Calculated properties

With PBE barriers and bonds in kinetic Monte Carlo, we obtain for Pd/Pd(100) at 425 K and 0.2 ML/s a log10 of the island density in cm⁻² of 12.65 and an uncovered fraction of the seed surface after depositing 1 ML of 12.2 %.